Q: What does r²SCAN give for Y2Al3 (Fdd2)?
A: The atomic volume is 22.6 A^3/atom.